Calculated properties

Within scalar-relativistic r²SCAN, a pair of neutral As and Tc atoms in vacuum (lowest electronic state found, the interaction energy over the bare nuclei's repulsion) (remark: not checked against measurements) is found to have a Coulomb screening factor for atoms 0.3 Å apart of 0.131, a Coulomb screening factor for atoms 0.35 Å apart of 0.102, a Coulomb screening factor for atoms 0.4 Å apart of 0.0811, a Coulomb screening factor for atoms 0.45 Å apart of 0.0660, a Coulomb screening factor for atoms 0.5 Å apart of 0.0532 and a Coulomb screening factor for atoms 0.6 Å apart of 0.0336.